Simulation summary

When the (100) surface plane of Th2S3-type Ti2O3 (O-terminated, with Ti beneath) is calculated with r2SCAN+U, the energy of occupied surface states above the valence band maximum is 0.13 eV, the depth of empty surface states below the conduction band minimum is 0.44 eV and the mean in-plane tensile surface stress is 1.5 N/m.
When Mg incorporated on the Y sublattice (MgY) in Y4Si2O7S3 in I41/amd, #141 (Wyck. 16h, x/a = 0, y/b = 0.01, z/c = 0.34) is calculated with DD-RSH-CAM (remark: further charges may be stable), the E(0/-1) - E_VBM is 0.89 eV and the E_CBM - E(0/-1) is 3.31 eV.
We ran r2SCAN+rVV10 on the (10-11) surface plane of La8GeSe3S4 in R-3m, #166 (terminated by 4 La, with GeSeS2 beneath) and found that its work function Φ is 3.36 eV.
When In vacancy in Zn3InGaO6 in R3m is calculated with HSE06 (remark: further charges may be stable), the E(-2/-3) - E_VBM is 1.87 eV and the E_CBM - E(-2/-3) is 0.93 eV.
When Se incorporated on the P sublattice (SeP) in arsenopyrite-type RhP2 in P21/c, #14 (4e (0.34, 0.62, 0.13), under optimal growth conditions for forming this defect) is calculated with r2SCAN with HSE06 band edges (remark: further charges may be stable), the E_f(q = +1, EF = E_VBM) is 0.05 eV and the E_f(q = 0, EF = E_VBM) is 0.84 eV.
We ran HSE06 on N incorporated on the O sublattice neighboring Zn incorporated on the Ga sublattice (NO–ZnGa) in beta-Ga2O3 (remark: the host may rearrange around N_O–Zn_Ga(+4)) and found that its E(+4/+3) - E_VBM is 0.62 eV and its E_CBM - E(+4/+3) is 3.57 eV.
We ran r2SCAN+rVV10 with HSE06 band edges on Se on As's site in HgInAsSe in R3m (in the growth that favours it most) (remark: Its formation energy is below zero at every Fermi level, so either the crystal takes up this defect in bulk, or a competing phase that would limit it isn't listed) and found that its defect formation enthalpy with the Fermi energy at midgap is -0.26 eV.
When S on O's site in bixbyite In2O3 in Ia-3 is calculated with HSE06 (remark: the host may rearrange around S_O(+6); S_O(+6) may not be converged; the host may rearrange around S_O(+4); S_O(+4) may not be converged), the E(+6/+4) - E_VBM is 0.69 eV and the E_CBM - E(+6/+4) is 1.91 eV.
We ran HSE06 on the (110) surface of Ca2MgCrN4 in Pmn21 (ending in Mg over CaN, from the bulk band edges) and found that its E_vac − E_VBM is 3.05 eV.
We ran r2SCAN+rVV10 with HSE06 band edges on O incorporated on the Bi sublattice (OBi) in Bi4Mg5Ba in P-3m1, #164 (Wyckoff 2d, x = 1/3, y = 2/3, z = 0.4) and found that its N_unpaired (q = +1) is 0.00, its N_unpaired (q = 0) is 1 and its N_unpaired (q = -1) is 0.00.
When diffusion of Si-site B via Si vacancies in Si (-1 charge state, unpaired electrons: 2) is calculated with r2SCAN (remark: this method missed its lab check), the migration energy barrier for 3D percolation is 2.23 eV.
When the (11-2) surface plane of CaScO5As in C2/c, #15 (O-terminated, with O and O beneath, from the bulk band edges) is calculated with HSE06, the E_vac − E_VBM is 8.67 eV.